First-principles data

## HgCdSSe in R3m
LDA results
lattice constant a: 4.187 Å
lattice constant c: 20.47 Å
density: 6.796 g/cm³
mean distance to the nearest neighbour: 2.530 Å
shortest distance between two atoms: 2.497 Å

## GaScO$_{3}$(11$\bar{2}$0) surface in R3c, film thickness 10.3 Å
HSE06 results
calculated band gap: 4.85 eV

## rhombohedral tetraaluminium tricarbide(11$\bar{2}$0) surface, film thickness 8.3 Å
rev-vdW-DF2 results
remark: doubtful: it includes the strain energy of another functional's geometry
surface energy: 2.07 J/m²

## GeSi$_{15}$ in Amm2, P-on-Si substitution (P$_{Si}$) (site 10 of 11), 1/30 substitution
GFN1-xTB (tight binding) results
calculated widest gap near the Fermi level: 0.398 eV
calculated gap between filled and empty levels: 0.000 eV

## rock-salt vanadium(IV) carbide(001) surface in Fm$\bar{3}$m, film thickness 10.3 Å
PBEsol results
density of states within about 0.2 eV of the Fermi level: 0.553 states/eV per atom

## wolframite indium orthotantalate in P2/c, neutral Ta-on-In antisite (Ta$_{In}$), calculated in a cell of 24 atoms
r2SCAN results
remark: doubtful: the moment doesn't fit the electron count, so bands are partly filled on this k-mesh
calculated widest gap near the Fermi level: 3.801 eV
calculated gap between filled and empty levels: 0.000 eV

## GaCu$_{3}$ in P6$_{3}$/mmc
revPBE+D3(BJ) results
density of states within about 0.2 eV of the Fermi level: 0.296 states/eV per atom

## BiSnMn$_{6}$ in P$\bar{6}$m2
LDA results
density of states within about 0.4 eV of the Fermi level: 1.101 states/eV per atom
spin polarisation near the Fermi level: 6.63 %
largest spin moment on one atom: 2.104 μB